Within r2SCAN meta-GGA, the (110) surface of Hf5In (space group P4/mmm) (6.6 Å film) is found to have a surface energy γ of 1.70 J/m^2.
Within DFT-LDA, the (100) surface of Cr2As (space group P4/nmm) (5.2 Å film) (remark: doubtful: it includes the strain energy of another functional's geometry) is found to have a surface energy γ of 2.46 J/m^2.